We ran HSE06 hybrid DFT on polar orthorhombic HfO2 (space group Pca2_1) with 3.12% of the cations replaced by La and 1.56% of the anions replaced by H (stress-free, one Hf31LaO63H SQS, monodomain, 1 = long axis, 3 = polarization direction with fluorite as the nonpolar reference) (remark: not checked against measurements) and found that its piezoelectric charge constant d33 is -1.8 pm/V, its piezoelectric charge constant d31 is -4.2 pm/V, its piezoelectric charge constant d32 is -1.4 pm/V, its piezoelectric charge constant d15 is -3.8 pm/V, its piezoelectric charge constant d24 is 5.1 pm/V and its clamped-film piezoelectric coefficient d33,f along c is -3.29 pm/V.
We ran binary-encounter-Bethe (BEB) theory on G0W0 levels//ωB97X-D3(BJ) on gaseous GaCpMe2 (name: (cyclopentadienyl)dimethylgallium) (remark: this method missed its lab check) and found that its peak value of the total electron ionisation cross-section Q_ion is 22.3 Å².
When the protolysis reaction Ti(CH3)Cl3(g) + CH3CH(CH3)OH(g) → Ti(CH3CH(CH3)O)Cl3(g) + CH4(g) is calculated with ωB97X-D3(BJ), the Ti–O internuclear separation for the new bond in the first-listed product is 1.71 angstrom, the Mayer bond order of the new Ti-O bond in the first product is 1.20, the net atomic charge of Ti in the first product by Hirshfeld partitioning is 0.47 e, the r_H–C (new bond in product 2) is 1.10 angstrom and the Mayer bond order (MBO) of the newly formed H–C bond in the second product is 1.00.
We ran HSE06 hybrid DFT on the scandium-tin pair (Sc_{Hf}–Sn_{Hf}) in monoclinic hafnium oxide in P2_1/c (charge 0, spin 1/2, about C1 symmetry, nucleus: Sc with 7 O at 2.05 to 2.34 Å, part of the defect, 2.19 Å from the atom with the most spin) and found that its integrated spin magnetization in the atom's Voronoi volume is -0.009 electrons, its s-projected spin magnetization within the atom's PAW sphere is -0.001 electrons, its atomic p spin population ρ_p (PAW sphere) is -0.002 electrons and its d-orbital spin population in the atom's PAW sphere is -0.009 electrons.
We ran RPBE//rev-vdW-DF2 on the reaction Ru(C2H5)Cp(CO)2* → RuCp(CO)2* + C2H5* on Ru(10-15) precovered with 8.9 NH per nm² (1.69 nm² of surface per periodic cell) (remark: it binds differently on the clean surface) and found that its transition-state destabilisation relative to the clean surface, both energies referenced to the gas (positive = less stable) is 2.94 eV.
When SiH4(ads) → SiH3(ads) + H(ads) on acetylacetonate-covered Ir(111) (1.9 ligands/nm²) (1.61 nm² cell, acac: acetylacetonate) is calculated with harmonic transition-state theory on r2SCAN+rVV10//rev-vdW-DF2 (remark: the same calculation in rev-vdW-DF2 missed its lab check on clean surfaces' barriers; the path may rise further; any barrier to entering the layer is left out; only an estimate, as no saddle converged), the log10 of the reactive sticking coefficient at 300 °C, neglecting site blocking by the layer is -2.2.
We ran r2SCAN+rVV10 on the etch step *OH + *OH → *O + H2O(g) (H2O forming from OH and a neighbouring OH; once the site has reacted with 2 HCl) on bare β-Ga2O3(010) (1.37 nm² cell) (remark: not checked against measurements; a higher saddle may lie on the way; the initial surface may have a lower form; the saddle covers only a later part of the step; the surface is metastable, as it has a lower form) and found that its reaction barrier is 1.44 eV.
When interstitial Zn in Mg3CdTe4 in P-43m (an ordered alloy, with the pure elements as reservoirs) is calculated with HSE06 hybrid DFT (remark: a lower state may be missing; not checked against measurements), the formation energy ΔE_f with the Fermi level at the center of the bandgap is 1.23 eV, the lowest-formation-energy charge state at midgap is 2 e, the formation energy (charge +2, Fermi level at VBM) is -1.52 eV and the formation energy (charge 0, Fermi level at VBM) is 1.82 eV.
When Li on Ga's site in wurtzite GaN in P63mc (neutral, 2 unpaired electrons, 1e20 defects/cm³) is calculated with HSE06 (partly with r2SCAN force constants) + T-matrix and Boltzmann transport (remark: the same calculation in r2SCAN missed its lab check; leaves out scattering by the defect's spin or reorientation; the change in the bonds probably reaches beyond the atoms calculated; from a small supercell, whose images affect the defect strongly; rough, as its distortion may be an artifact of one k-point), the lattice thermal conductivity perpendicular to the c axis at 300 K is 89.7 W/(m K) and the phonon thermal conductivity parallel to the c-axis at T = 300 K is 91.5 W/(m K).
When the surface reaction MoO2I2_ads → MoO2I_ads + I_ads on Mo(110) with 5.3 × 10¹⁴ cm⁻² of preadsorbed I (1.12 nm² of surface per periodic cell) is calculated with harmonic transition-state theory on optB88-vdW//rev-vdW-DF2 (remark: the same calculation in rev-vdW-DF2 missed its lab check on clean surfaces' barriers; the layer rearranges into a higher form than its reference, and a lower one may exist; no saddle, and the path may rise further; may be too fast, as any rise to the separated fragments isn't counted), the log₁₀ of the forward rate constant k_f (s⁻¹) at 200 °C is 6.0, the log₁₀ of the forward rate constant k_f (s⁻¹) at 300 °C is 7.1, the log₁₀ of the forward rate constant k_f (s⁻¹) at 400 °C is 7.9 and the log10 of the reactive sticking coefficient at 300 °C, neglecting site blocking by the layer is 0.0.
When a Zn atom (bonded to 4 O at 1.84 to 2.01 Å) in amorphous Ga-Zn mixed oxide with a molar Ga-to-Zn ratio of 1:2 (pristine, quenched model 7) is calculated with HSE06 on r2SCAN geometries (remark: such values missed their lab check; a learned potential made the glass), the ⁶⁷Zn quadrupole coupling C_Q (eQV_zz/h) is 21.3 MHz.
We ran ωB97X-D3(BJ) on gaseous LaH(tBu)2⁺ (doublet, cation of: bis(tert-butyl)hydridolanthanum) and found that its central atom–ligand distance d(La–H) is 2.086 angstrom, its shortest La–C bond length (central atom to ligand) is 2.375 angstrom, its longest La–C distance from the central atom to a ligand is 2.694 angstrom, its angle C-La-C is 97 degrees, its θ_min(C–La–H) is 100 degrees and its θ_max(C–La–H) is 115 degrees.